Calculated properties

With r2SCAN+rVV10, we obtain for La₃SbN in P4/mbm, #127 an ε′(633 nm) of -2.2 and an imaginary part of the dielectric function at 633 nm of 4.9.
With r2SCAN, we obtain for La2Rh5Cu5 in Pmmm an ε′(633 nm) of -8.5 and an imaginary part of the dielectric function at 633 nm of 24.
Calculations on Nb₄ZnB in P4/mcc, #124 with r2SCAN yield an ε′(633 nm) of 0.48 and an imaginary part of the dielectric function at 633 nm of 28.
Calculations on Zr₂Cd in I4/mmm, #139 with r2SCAN yield an ε′(633 nm) of -3.2 and an imaginary part of the dielectric function at 633 nm of 22.